Calculated properties

Ba4As2Te (I-42d), (100) surface by r2SCAN+rVV10 -> E_surf 0.66 J m-2
YAgBr₄ (Cmmm, #65), Ca dopant on an Y site by the study of a defect (r2SCAN, against HSE06's band edges) -> defect formation energy for a midgap Fermi level, minimized over the allowed atomic chemical potentials -0.22 eV
La₃ReO₆Cl₃ (P6₃/m, #176) by r2SCAN+rVV10 -> bulk modulus B0 105 GPa
CaY4Cu4Zn (P4/m) by r2SCAN -> density ρ 5.55 g/cc, energy relative to competing phases 30 meV per atom, energy of cohesion 3.78 eV atom⁻¹, electronic DOS g(EF) 0.64 per eV per atom